DFT results

When Sc3SiC (Pm-3m) is calculated with r2SCAN, the interband ε2 at 3 eV is 12 and the interband ε2 at 5 eV is 8.6.
When Ba3SrRe2N6 (P-3m1) is calculated with r2SCAN, the number of electrons in occupied 5p states per Ba atom is 6.0, the normalized first moment of the occupied Ba 5p projected density of states about the VBM is -12.47 eV, the number of electrons in occupied 5d states per Re atom is 4.7, the normalized first moment of the occupied Re 5d projected density of states about the VBM is -3.13 eV, the number of electrons in occupied 2p states per N atom is 4.3 and the normalized first moment of the occupied N 2p projected density of states about the VBM is -2.30 eV.